{"compound": "SrAgBiS3", "space_group": "P2_1/m", "method": "r2SCAN+rVV10", "principal component of the electric field gradient at the silver site [×10²¹ V/m²]": 4.74, "η_Q(Ag)": 0.09, "principal component of the electric field gradient at the strontium site [×10²¹ V/m²]": 2.86, "η_Q(Sr)": 0.05, "absolute value of eQV_zz/h at the strontium nucleus [MHz]": 21.1, "highest-frequency Sr NQR line [MHz]": 3.52}
{"compound": "C4H8O2", "space_group": "P-1", "method": "r2SCAN+rVV10", "CBM effective mass [m0]": 8.80}